Formula; Symmetry; Method; Bulk modulus [GPa]
VNb2; I4/mmm; PET-OMAD-S (machine-learned potential); 150
CdCu2GeSeTe3; Cm; DFT (PBEsol); 56